Calculated properties

DFT-r2SCAN gives In5SnSbAs2Te (space group P1) an energy of mixing from In5SnSb3Te and In5SnAs3Te in the P1 structure of 3.284 meV/atom.